## InAl4BP6 (Cm)
MACE-MPA-0 (machine-learned potential) results
polycrystalline shear wave velocity: 3.722 km/s
Debye temperature from elastic constants: 455.3 K

## NaLi2MoO3F3 (R3)
DFT (LDA) results
polycrystalline shear wave velocity: 3.093 km/s
Debye temperature from elastic constants: 466.5 K

## Ta7W (P-4m2)
EAM (force field) results
polycrystalline shear wave velocity: 1.956 km/s
Debye temperature from elastic constants: 249.0 K

## Rb8SeSTe2 (P2/m)
DFT-PBEsol results
polycrystalline shear wave velocity: 1.375 km/s
Debye temperature from elastic constants: 129.2 K

## CsKRhF6 (P3m1)
SevenNet-0 (machine-learned potential) results
remark: doubtful: it relaxed to a cell whose proportions differ from the given one's by over 8%
polycrystalline shear wave velocity: 1.151 km/s
Debye temperature from elastic constants: 144.1 K

## ordered Mo0.875W0.125N (C2/m)
PET-OMat-S (machine-learned potential) results
polycrystalline shear wave velocity: 4.506 km/s
Debye temperature from elastic constants: 689.9 K

## BaCaZnNSb (P21/m)
MACE-MPA-0 (machine-learned potential) results
polycrystalline shear wave velocity: 2.087 km/s
Debye temperature from elastic constants: 235.3 K

## La4Y2Sb3P (Amm2)
PET-OMAD-S (machine-learned potential) results
polycrystalline shear wave velocity: 2.091 km/s
Debye temperature from elastic constants: 226.0 K

## CaPbMo2O8 (I-4)
DFT (r2SCAN) results
polycrystalline shear wave velocity: 2.450 km/s
Debye temperature from elastic constants: 338.4 K

## TiNb3Al6Pt6 (Pmm2)
DFT (r2SCAN) results
polycrystalline shear wave velocity: 2.672 km/s
Debye temperature from elastic constants: 356.3 K

## Hf5ZrFe8In2 (C2/m)
PET-OMat-S (machine-learned potential) results
polycrystalline shear wave velocity: 2.716 km/s
Debye temperature from elastic constants: 363.1 K

## LaYCu2S2Te2 (Pc)
PET-MAD-S 1.6+D3(BJ) (machine-learned potential) results
polycrystalline shear wave velocity: 2.134 km/s
Debye temperature from elastic constants: 252.6 K

## Hf2TiSiGe (Pmc21)
PET-OMat-S (machine-learned potential) results
polycrystalline shear wave velocity: 2.920 km/s
Debye temperature from elastic constants: 370.8 K

## Au12Zn3Cu (Im-3m)
PET-OMat-S (machine-learned potential) results
polycrystalline shear wave velocity: 1.084 km/s
Debye temperature from elastic constants: 142.7 K

## Sc12SbAsSe10 (C2/m)
PET-OMat-S (machine-learned potential) results
polycrystalline shear wave velocity: 2.652 km/s
Debye temperature from elastic constants: 319.3 K

## HfNb3Ag4Ge8 (I4mm)
PET-OMat-S (machine-learned potential) results
polycrystalline shear wave velocity: 2.198 km/s
Debye temperature from elastic constants: 283.2 K

## Cs2ZnSnTe3Se (Cm)
DFT (r2SCAN) results
polycrystalline shear wave velocity: 1.411 km/s
Debye temperature from elastic constants: 139.3 K

## MgZn4Cd3S2Se2Te4 (P1)
MACE-MPA-0+D3(BJ) (machine-learned potential) results
polycrystalline shear wave velocity: 1.828 km/s
Debye temperature from elastic constants: 203.4 K

## WTa2Ru5 (Fmm2)
DFT-PBEsol results
polycrystalline shear wave velocity: 2.151 km/s
Debye temperature from elastic constants: 295.6 K

## MnMoP2 (P63/mmc)
DFT-PBEsol results
polycrystalline shear wave velocity: 4.415 km/s
Debye temperature from elastic constants: 618.5 K

## CeY2Cd9 (Immm)
PET-OMat-S (machine-learned potential) results
polycrystalline shear wave velocity: 1.624 km/s
Debye temperature from elastic constants: 188.4 K

## Y3Co2Ni (P4/mmm)
DFT-PBEsol results
polycrystalline shear wave velocity: 2.493 km/s
Debye temperature from elastic constants: 315.8 K

## Sc2LiAlGa (Pmc21)
PET-OMAD-S (machine-learned potential) results
polycrystalline shear wave velocity: 3.149 km/s
Debye temperature from elastic constants: 388.9 K

## Pt3AgAu (Cm)
PET-OMAD-S (machine-learned potential) results
polycrystalline shear wave velocity: 1.624 km/s
Debye temperature from elastic constants: 218.7 K

## Rb2TeBrCl3I2 (Cm)
PET-MAD-S 1.6 (machine-learned potential) results
polycrystalline shear wave velocity: 1.094 km/s
Debye temperature from elastic constants: 109.4 K

## K4ZnCdPbSn (Cm)
DFT-PBEsol results
polycrystalline shear wave velocity: 1.475 km/s
Debye temperature from elastic constants: 148.1 K

## Cd2Zn4STe4Se (Cm)
PET-OMat-S (machine-learned potential) results
polycrystalline shear wave velocity: 1.906 km/s
Debye temperature from elastic constants: 206.4 K

## Mg5Se2S2Te (Cm)
PET-OMAD-S (machine-learned potential) results
polycrystalline shear wave velocity: 3.270 km/s
Debye temperature from elastic constants: 395.9 K

## Pd3TeSe3 (Cm)
DFT-PBEsol results
polycrystalline shear wave velocity: 1.756 km/s
Debye temperature from elastic constants: 217.3 K

## K2FeRuS6 (R3m)
DFT-PBEsol results
polycrystalline shear wave velocity: 2.155 km/s
Debye temperature from elastic constants: 257.9 K

## FeMoCo16 (C2/m)
PET-OMat-S (machine-learned potential) results
polycrystalline shear wave velocity: 3.153 km/s
Debye temperature from elastic constants: 469.0 K

## YSc5Ni2Zn4 (C2/m)
MACE-MPA-0 (machine-learned potential) results
polycrystalline shear wave velocity: 2.767 km/s
Debye temperature from elastic constants: 347.6 K